{"formula": "orthorhombic RhP₂", "sg": "Pnnm", "xc": "r2SCAN", "rhodium 4d density of states at the Fermi energy per eV per rhodium atom": 0.33, "phosphorus 3p density of states at the Fermi energy per eV per phosphorus atom": 0.23}
{"formula": "monoclinic La₄GeTeSe₂", "sg": "P2/m", "xc": "r²SCAN+rVV10", "mean net atomic charge of La from Bader analysis [e]": 1.56, "mean net atomic charge of Ge from Bader analysis [e]": -1.92, "mean net atomic charge of Te from Bader analysis [e]": -1.39, "mean net atomic charge of Se from Bader analysis [e]": -1.46}
{"formula": "rhombohedral Co₂Ni₄Cu", "sg": "R-3m", "xc": "r2SCAN", "electron occupation of the 3d subshell per cobalt atom": 7.7, "Co 3d-band center vs. E_F (occupied states) [eV]": -3.01, "electron occupation of the 3d subshell per nickel atom": 8.8, "Ni 3d-band center vs. E_F (occupied states) [eV]": -2.32, "electron occupation of the 3d subshell per copper atom": 9.8, "Cu 3d-band center vs. E_F (occupied states) [eV]": -3.14}
{"formula": "hexagonal PtAg₁₅", "sg": "P-6m2", "xc": "r2SCAN", "unscreened plasma energy of the conduction electrons [eV]": 7.03, "lowest principal unscreened plasma frequency [eV]": 6.61, "plasmonic figure of merit −ε′/ε″ at 633 nm": 2.3, "solar absorptivity of the opaque material [%]": 16, "daylight transmittance of a 10 nm film [%]": 46, "hyperbolic bandwidth [eV]": 0.00}